Simulation summary

Within r2SCAN+rVV10, a surface O atom (bonded to H and 3 Zn; donating an H bond to O; 1.7 Å below the adsorbate-free surface's top heavy atom) beside reacted HCOOH (split into CHO2 (on Zn) and H (on O)) on hydroxylated wurtzite ZnO(10-10), with 3.0 terminal OH, 3.0 bridging OH and 3.0 H2O per nm² of surface (adsorbed at an areal density of 0.75/nm²) (remark: other products may be lower) is found to have a bond length d(O-H) of 1.00 Å, a smallest bonded O–Zn distance of 1.97 Å, a maximum bond distance r_max(O–Zn) of 2.05 Å and a H···O distance of the donated hydrogen bond of 1.62 Å.
A Cl atom (bonded to 2 Hf of the surface) of the adsorbed product of the step ZrCl4 → ZrCl3* + Cl* on HfO2(-111) (monoclinic, clean surface) (adsorbed at an areal density of 0.76/nm²) was studied in PBEsol ΔSCF on r2SCAN+rVV10 geometries (remark: not checked against measurements; the product may have lower forms), where its chemical shift ΔE_b of the chlorine 2p3/2 binding energy relative to chlorine bonded to zirconium in ZrCl4 vapour equals -2.54 eV.
Within HSE06-D3(BJ)//r2SCAN+rVV10, the reaction Bi (adatom) + Ge (top layer) → Bi (top layer) + Ge (adatom) (incorporation of an adatom) on unpassivated, adsorbate-free Ge(001) surface, 2×1 (2.56 nm² simulation cell) (remark: not checked against measurements) is found to have an incorporation energy (negative if favorable) of -0.22 eV.
Within rev-vdW-DF2 on r2SCAN+rVV10 geometries, the reaction C-C + HBr → C-Br + H-C of one molecule with one C-C bond in a-C:H with a hydrogen content of 36 at.% (simulation cell C96H54) (typical homopolar bond of 1.57 Å, target C with 1 H and 3 C neighbours, departing C with 4 C neighbours making 98°, 104°, 121° with the bond) (remark: not checked against measurements; the glass is a bond-switching model) is found to have an energy of the pre-reaction complex relative to the gas-phase molecule and the bare glass of 1.41 eV.
Within ωB97M-V//PBE0-D3(BJ), the gas-phase reaction AlMeCl2(AsH3) → AlMeCl2 + AsH3 (remark: this method missed its lab check) is found to have a ΔG (298 K, 1 bar) of 1 kJ mol⁻¹, a ΔG (500 K, 1 bar) of -29 kJ mol⁻¹ and a ΔG (700 K, 1 bar) of -59 kJ mol⁻¹.
the protonolysis reaction Ti(CH3)Cl3(g) + N2H4(g) → Ti(NH2NH)(CH3)Cl2(g) + HCl(g) was studied in CCSD(T)//ωB97X-D3(BJ) (remark: the same calculation in ωB97M-V missed its lab check on transition metals' reaction enthalpies), where its Δ_rH(298 K) equals 18.9 kJ mol⁻¹.
Within HSE06 on r2SCAN geometries, a Zn atom (bonded to 4 O; 3.69 Å from the defect) at an O vacancy (charge 0; the missing O was bonded to 3 Ga; nearest metals Ga at 1.5 Å, Ga at 1.9 Å, Ga at 2.1 Å, Zn at 3.2 Å and Zn at 3.6 Å) in amorphous gallium-zinc oxide (1:1 Ga:Zn) (remark: such values missed their lab check; a learned potential made the glass; includes a lasting rearrangement of the glass) is found to have a C_Q(⁶⁷Zn) of -17.6 MHz.
Within HSE06 on r2SCAN geometries, a Zn atom (bonded to 4 O; 3.17 Å from the defect) at interstitial H (charge -1; as a hydroxyl; nearest metals Zn at 2.3 Å, In at 2.6 Å, Ga at 2.8 Å, In at 2.9 Å and Zn at 3.0 Å) in amorphous In-Ga-Zn-O (In:Ga:Zn = 5:1:3) (remark: such values missed their lab check; a learned potential made the glass; it may ionize in a larger cell; metals trap two of the electrons, and in HSE06 such forms are almost never as stable as charge +1) is found to have a C_Q(⁶⁷Zn) of -14.3 MHz.
A Ga atom (bonded to 4 O at 1.84 to 1.90 Å) in amorphous gallium-zinc oxide (5:1 Ga:Zn) (melt-quench model no. 5, without defects) was studied in HSE06 on r2SCAN geometries (remark: such values missed their lab check; a learned potential made the glass), where its NQCC C_Q for Ga-71 equals 21.6 MHz.
Within DFT (PBEsol), the band of the bend of OH bonded to Si (mixed with the Si-O stretch of OH bonded to Si; motion of the slab's own bonds; 3 modes per cell) at the reacting site after the step Ga-O-H* + HfCl4 → Ga-O-HfCl3* + HCl (earlier: GaMe3 binds at O-H and loses Me as CH4, then H2O replaces the grafted group's Me with OH, releasing CH4 (twice)) on α-cristobalite SiO2(101) with 4.9 single silanols per nm² (1.6 nm² cell) (remark: not checked against measurements; another conformer than in r2SCAN+rVV10; the product may have lower forms; rough, from few k-points) is found to have an infrared band strength per cell, summed over the two in-plane axes of 800 km/mol.
(N2)_i in a-InZnO (In:Zn = 2:1) was studied in HISS (remark: a learned potential made the glass; not checked against measurements; a lower hop is often missed; one hop doesn't show how mobile it is), where its site-to-site standard deviation of the lowest activation energy for a single N2 hop (sites beside voids, charge 0) equals 0.60 eV.
An In atom (bonded to 5 O; 2.76 Å from the defect) at interstitial H (charge -1; as a hydroxyl; nearest metals In at 2.8 Å, In at 2.8 Å, In at 3.0 Å, In at 3.0 Å and In at 3.2 Å) in amorphous indium-gallium oxide (2:1 In:Ga) was studied in DFT (r2SCAN) (remark: not checked against measurements; a learned potential made the glass; metals trap two of the electrons, and in HSE06 such forms are almost never as stable as charge +1; includes a lasting rearrangement of the glass; without the cell's charged background, about 0.2 eV higher per unit of positive charge; with the core hole its sign may differ), where its In 1s binding energy shift without final-state effects, relative to the In average in the defect-free film equals -0.01 eV and its initial-state chemical shift of the In 1s XPS binding energy from the same atom's defect-free value equals -0.05 eV.